First-principles data

r²SCAN predicts that tetragonal Na$_{4}$Br$_{3}$I in I$\bar{4}$2m has a mass density of 2.565 g/cm3, a nearest-neighbor distance averaged over all atoms of 2.860 Å, an a-axis length of 6.719 Å, a lattice parameter c of 13.15 Å and an average distance between Na and its 4 nearest neighbours of 2.892 Å.
r²SCAN predicts that rhombohedral Sr$_{2}$AuP in R$\bar{3}$m has a mass density of 5.307 g/cm3, a nearest-neighbor distance averaged over all atoms of 3.096 Å, an a-axis length of 4.518 Å, a lattice parameter c of 21.41 Å and a minimum Au–neighbor distance d$_{min}$ of 3.310 Å.